Formula & Symmetry & System & Theory & Remark & ΔE_f [eV atom⁻¹] \\
\hline
trigonal Ba₂SrBi₂ & P-3m1 & - & RPA@r²SCAN & doubtful: it includes the strain energy of another functional's geometry & -1.06 \\
ZrMn6AlIn3Sn2 & P-6m2 & - & r²SCAN & - & -0.12 \\
VW4Si10 & Fmmm & - & PET-OMat-S (machine-learned potential) & - & -0.35 \\
monoclinic EuSeS & Cm & - & r²SCAN & doubtful: it includes the strain energy of another functional's geometry & -1.56 \\
Pb₈S₄Te₃Se & - & two-dimensional crystal & r²SCAN & - & -0.48 \\
cubic Hf₆In₂S & Fm-3m & - & GGA-PBEsol & - & -0.47 \\
monoclinic KYSiS₄ & P2₁ & - & MACE-MPA-0 (machine-learned potential) & - & -1.44 \\
tetragonal AgSbH₅F & I4mm & - & r²SCAN & - & -0.03 \\
SrAl2H2 & P-3m1 & - & LDA & doubtful: it includes the strain energy of another functional's geometry & -0.41 \\
rhombohedral KMg₄Bi₃ & R-3m & - & r²SCAN & - & -0.45 \\
Rb2HfCl6 & R-3 & - & r²SCAN & doubtful: it includes the strain energy of another functional's geometry & -2.30 \\
monoclinic PtAuAl₂ & P2₁/c & - & r²SCAN+SOC & doubtful: it includes the strain energy of another functional's geometry & -0.74 \\
rhombohedral Ir₃Al₄ & R-3m & - & HSE & doubtful: it includes the strain energy of another functional's geometry & -1.00 \\
tetragonal LaRhPdP₂ & P4/nmm & - & rVV10 & doubtful: it includes the strain energy of another functional's geometry & -1.02 \\
monoclinic Bi₆Sb₄SeS & C2/m & - & r²SCAN & - & -0.01 \\
MoCo3Si4 & R3 & - & GGA-PBEsol & - & -0.52 \\
monoclinic BiTe₂ & C2/m & - & r²SCAN+rVV10 & - & -0.17 \\
rhombohedral Ba₆Ru₂N₆O & R-3 & - & r²SCAN+D3(BJ) & - & -0.98 \\
Cu4MnTe4 & I-42m & - & GGA-PBEsol & - & -0.04 \\
monoclinic Sr₂AlGeP & P2₁/m & - & HSE & - & -0.80 \\
YbB6 & Pm-3m & - & PET-OMat-S (machine-learned potential) & - & -0.33 \\
hexagonal Ca₃Sn & P6₃/m & - & PET-OMat-S (machine-learned potential) & - & -0.46 \\
monoclinic Mo₅S₇SeTe₂ & Cm & two-dimensional crystal, 1 layer & rev-vdW-DF2 & doubtful: it includes the strain energy of another functional's geometry & -0.77 \\
monoclinic Ce₆Ge₃Br₄Cl₂ & C2/m & - & rev-vdW-DF2 & - & -1.51 \\
orthorhombic Zr₂Ti₂Si₃GeTe₄ & Fmm2 & - & HSE & doubtful: it relaxed to a cell whose proportions differ from the given one's by over 8% & -0.79 \\
monoclinic Pt₅PdCu₆ & P2/m & - & r²SCAN+D3(BJ)-ATM & - & -0.14 \\
hexagonal RbAuTe & P6₃/mmc & - & rSCAN & doubtful: it includes the strain energy of another functional's geometry & -0.75 \\
tetragonal Ag₆Al & I4/mmm & - & GGA-PBEsol & - & -0.04 \\
orthorhombic Mg₂PtPd & Cmmm & - & LAK & doubtful: it includes the strain energy of another functional's geometry & -0.79 \\
orthorhombic MgZnPb₆S₆Se₂ & Imm2 & - & GGA-PBEsol & - & -0.59 \\
FePtMn2Ni4 & Amm2 & - & GGA-PBEsol & - & -0.05 \\
hexagonal ZrSeTe & P6₃mc & - & LDA & doubtful: it includes the strain energy of another functional's geometry & -1.14 \\